DFT (r2SCAN) run on 3C-SiC in F-43m, Sc on C's site, charge +3, Sc relaxed off the site, like an interstitial beside a vacancy (remark: rough, as an atom is too loosely held to be harmonic) finished: spring constant for stretching between scandium and each of the 2 closest silicon atoms adjacent to it or to its initial position = 14.7 eV/Å², spring constant for stretching between scandium and each of the 4 closest carbon atoms adjacent to it or to its initial position = 2.0 eV/Å², k_stretch(Sc–Si) for the 3rd–4th closest Si to Sc among those adjacent to it or to its initial site = 4.7 eV/Å²